{"compound": "SrHfS3", "space_group": "P21/m", "method": "DFT-r2SCAN", "electron effective mass [electron masses]": 0.70}
{"compound": "Mo₄YNa₅O₁₆", "space_group": "I4₁/a, no. 88", "method": "DFT-r2SCAN", "mean Bader basin volume (Na) [Å³]": 8.9, "mean Bader basin volume (Y) [Å³]": 12.0, "mean Bader basin volume (Mo) [Å³]": 10.3, "mean Bader basin volume (O) [Å³]": 16.7}
{"compound": "KCe2Cl4F3", "space_group": "Cmmm", "method": "r2SCAN+U", "magnetisation [T]": 0.089}
{"compound": "USrK₂Cl₈", "space_group": "P2/m, no. 10", "method": "r2SCAN+U shifted to the HSE06 gap", "refractive index at long wavelengths": 1.61, "electronic permittivity": 2.59, "refractive index at 589 nm": 1.63, "birefringence at long wavelengths": 0.045, "birefringence at 589 nm": 0.049, "Abbe number": 36}